AgIn [P21/m], (100) surface, 9.7 Å film | DFT-PBEsol | WF: 4.16 eV
ScPd2Ga [Fm-3m], (110) surface, 20.0 Å film | DFT-HSE06 | WF: 3.94 eV
Cr₃Si₄ (1 1 0) [I4/mmm], 4.3 Å thick | mBEEF | WF: 4.58 eV
Co₄Cu, slab model of the (110) surface, slab thickness ca. 12 Å, Miller indices {210} in the underlying cubic lattice, Ni substitution at the outermost Co positions | DFT-HSE06 | WF: 3.76 eV
SrAuBi (11-20) [P-6m2], 11.9 Å thick | DFT-r2SCAN | WF: 3.39 eV
Ti₅GeSb₂ (1 0 1) [I4/mcm], 11.5 Å thick | DFT-PBEsol | WF: 3.91 eV
Ta₂Al (1 0 1) [I4/mcm], 9.9 Å thick | DFT-HSE06 | WF: 4.18 eV
As₂Se₃, point defect Br_Se (3-fold site) in a sheet, 1 in every 27 substituted | PBEsol+D3 (remark: doubtful) | WF: 4.53 eV